Computed values

Compound; Space group; Theory; Result
MoNCl; R3m, No. 160; HSE06+D3; theoretical band gap 0.00 eV
IrO3; R-3c; r2SCAN, with independent particles; "film's extinction coefficient k at 248 nm 1.29; film's refractive index n at 248 nm 1.68"